Calculated properties

RuLiO3 (Pmmm)
functional: BEEF-vdW
density of states within about 0.2 eV of the Fermi energy: 0.730 states/eV per atom

Ta2MoSe4Te2 (P3m1), uniaxially strained by -1.2% along [11-20]
functional: HISS
computed band gap Eg: 0.00 eV